Calculated properties

Task: estimate the LAK on r²SCAN geometries result for a Ga atom (bonded to 4 O at 1.80 to 1.89 Å) (the higher in coupling of 2 such) in amorphous InGaZnO4 (cooled at 270 K/ps) (defect-free, quenched sample 5) (remark: such values missed their lab check; a learned potential made the glass; the sign means little, as η is near 1).
Answer: quadrupole coupling C_Q of ⁷¹Ga 17.2 MHz

Task: estimate the HSE06 on r²SCAN geometries result for a Ga atom (bonded to 4 O; 3.32 Å from the defect) at interstitial H (charge -1; as H on metal; nearest metals Ga at 1.5 Å, Ga at 3.0 Å, Ga at 3.1 Å, Ga at 3.1 Å and Ga at 3.2 Å) in a-Ga₂O₃ (remark: such values missed their lab check; a learned potential made the glass; usually not the lowest form at this charge).
Answer: quadrupole coupling C_Q of ⁷¹Ga -14.3 MHz

Task: estimate the LAK on r²SCAN geometries result for a Ga atom (bonded to 4 O; 2.70 Å from the defect) at an O vacancy (charge +2; the missing O was bonded to 1 In and 2 Ga; nearest metals In at 2.0 Å, Ga at 2.6 Å, Ga at 2.7 Å, Zn at 3.1 Å and Zn at 3.3 Å) in amorphous In-Ga-Zn oxide (In:Ga:Zn = 2:1:1) (remark: such values missed their lab check; a learned potential made the glass).
Answer: quadrupole coupling C_Q of ⁷¹Ga 15.8 MHz

Task: estimate the DFT (r2SCAN) result for a Ga atom (bonded to 4 O at 1.79 to 1.90 Å) in amorphous phase of In-Ga-Zn-O with 1:2:1 cation stoichiometry (defect-free, quenched sample 3) (remark: such values missed their lab check; a learned potential made the glass; the sign means little, as η is near 1).
Answer: quadrupole coupling C_Q of ⁷¹Ga -29.9 MHz and field-gradient asymmetry η 0.92

Task: estimate the r²SCAN with semicore states result for a Ga atom (bonded to 4 O at 1.76 to 1.87 Å) in amorphous Ga-Zn oxide (Ga:Zn = 2:1) (defect-free, quenched sample 1) (remark: such values missed their lab check; a learned potential made the glass; the sign means little, as η is near 1).
Answer: quadrupole coupling C_Q of ⁷¹Ga -21.2 MHz

Task: estimate the LAK on r²SCAN geometries result for a Ga atom (bonded to 4 O; 3.08 Å from the defect) at an O vacancy (charge 0; the missing O was bonded to 1 In and 2 Ga; nearest metals Ga at 1.6 Å, In at 2.2 Å, Ga at 3.1 Å, Ga at 3.7 Å and In at 3.8 Å) in amorphous indium-gallium oxide (1:1 In:Ga) (remark: such values missed their lab check; a learned potential made the glass).
Answer: quadrupole coupling C_Q of ⁷¹Ga 27.5 MHz

Task: estimate the DFT (r2SCAN) result for a Ga atom (bonded to 4 O; 3.35 Å from the defect) at interstitial H (charge -1; as H on metal; nearest metals Ga at 1.8 Å, In at 1.9 Å, In at 2.7 Å, Ga at 2.9 Å and Ga at 3.4 Å) in amorphous indium-gallium oxide (1:2 In:Ga) (remark: such values missed their lab check; a learned potential made the glass; usually not the lowest form at this charge).
Answer: quadrupole coupling C_Q of ⁷¹Ga -12.3 MHz and field-gradient asymmetry η 0.19

Q: What does DFT (r2SCAN) give for a Ga atom (bonded to 4 O; 3.02 Å from the defect) at interstitial H (charge -1; as H on metal; nearest metals Ga at 1.5 Å, Zn at 2.6 Å, Ga at 3.0 Å, Ga at 3.0 Å and Ga at 3.1 Å) in amorphous phase of In-Ga-Zn-O with 1:3:2 cation stoichiometry (remark: such values missed their lab check; a learned potential made the glass; usually not the lowest form at this charge)?
A: The quadrupole coupling C_Q of ⁷¹Ga is 21.0 MHz and the field-gradient asymmetry η is 0.56.

Task: estimate the DFT (r2SCAN) result for a Ga atom (neighbours O at 1.86, 1.89, 1.98 and 2.03 Å; H at 1.69 Å; nearest metal Ga at 2.96 Å; 1.69 Å from the defect) at an O vacancy holding one H (charge +1; as H on metal; the missing O was bonded to 1 In and 3 Ga; nearest metals Ga at 2.0 Å, In at 2.3 Å, Ga at 2.4 Å, Ga at 2.9 Å and In at 3.6 Å) in amorphous indium-gallium oxide (1:5 In:Ga) (remark: such values missed their lab check; a learned potential made the glass).
Answer: quadrupole coupling C_Q of ⁷¹Ga -9.6 MHz and field-gradient asymmetry η 0.44

Q: What does DFT (r2SCAN) give for a Ga atom (neighbours O at 1.86, 1.89, 1.89 and 1.93 Å; H at 1.82 Å; nearest metal Zn at 2.87 Å; 1.82 Å from the defect) at an O vacancy holding two H (charge +2; as one H on metal and a hydroxyl; the missing O was bonded to 1 In and 3 Zn; nearest metals Zn at 1.7 Å, Zn at 2.2 Å, Zn at 2.2 Å, In at 2.5 Å and Zn at 3.0 Å) in amorphous phase of In-Ga-Zn-O with 2:1:3 cation stoichiometry (remark: such values missed their lab check; a learned potential made the glass)?
A: The quadrupole coupling C_Q of ⁷¹Ga is -9.5 MHz and the field-gradient asymmetry η is 0.44.

Task: estimate the LAK on r²SCAN geometries result for a Ga atom (bonded to 4 O at 1.83 to 1.95 Å) in amorphous gallium-zinc oxide (1:1 Ga:Zn) (defect-free, quenched sample 1) (remark: such values missed their lab check; a learned potential made the glass).
Answer: quadrupole coupling C_Q of ⁷¹Ga -18.3 MHz

Q: What does LAK on r²SCAN geometries give for a Ga atom (bonded to 5 O; 2.74 Å from the defect) at an O vacancy holding one H (charge -1; as H on metal; the missing O was bonded to 1 In and 2 Ga; nearest metals Ga at 1.6 Å, Ga at 2.2 Å, In at 2.5 Å, Ga at 2.7 Å and Ga at 3.5 Å) in amorphous phase of In-Ga-Zn-O with 2:3:1 cation stoichiometry (remark: such values missed their lab check; a learned potential made the glass; it may ionize in a larger cell; metals trap two of the electrons, and in HSE06 such forms are almost never as stable as charge +1)?
A: The quadrupole coupling C_Q of ⁷¹Ga is 10.5 MHz.

Q: What does DFT (r2SCAN) give for a Ga atom (bonded to 4 O; 3.28 Å from the defect) at an O vacancy (charge 0; the missing O was bonded to 1 In and 2 Ga; nearest metals In at 1.1 Å, Ga at 1.5 Å, Ga at 3.2 Å, Ga at 3.3 Å and Ga at 3.4 Å) in amorphous phase of In-Ga-Zn-O with 1:4:1 cation stoichiometry (remark: such values missed their lab check; a learned potential made the glass; includes a lasting rearrangement of the glass)?
A: The quadrupole coupling C_Q of ⁷¹Ga is -15.4 MHz and the field-gradient asymmetry η is 0.79.

Task: estimate the LAK on r²SCAN geometries result for a Ga atom (bonded to 4 O at 1.81 to 1.93 Å) in amorphous phase of In-Ga-Zn-O with 3:1:2 cation stoichiometry (defect-free, quenched sample 3) (remark: such values missed their lab check; a learned potential made the glass; the sign means little, as η is near 1).
Answer: quadrupole coupling C_Q of ⁷¹Ga -14.3 MHz

Q: What does HSE06 on r²SCAN geometries give for a Ga atom (bonded to 5 O; to 4 O without the defect; 3.75 Å from the defect) at an O vacancy (charge +2; the missing O was bonded to 2 Ga and 1 Zn; nearest metals Zn at 1.9 Å, Ga at 2.2 Å, Zn at 2.5 Å, Zn at 2.6 Å and Ga at 2.9 Å) in amorphous phase of In-Ga-Zn-O with 1:1:2 cation stoichiometry (remark: such values missed their lab check; a learned potential made the glass; includes a lasting rearrangement of the glass)?
A: The quadrupole coupling C_Q of ⁷¹Ga is 18.0 MHz.

Task: estimate the HSE06 on r²SCAN geometries result for a Ga atom (bonded to 4 O at 1.78 to 1.90 Å) in amorphous phase of In-Ga-Zn-O with 2:2:1 cation stoichiometry (defect-free, quenched sample 4) (remark: such values missed their lab check; a learned potential made the glass).
Answer: quadrupole coupling C_Q of ⁷¹Ga -27.0 MHz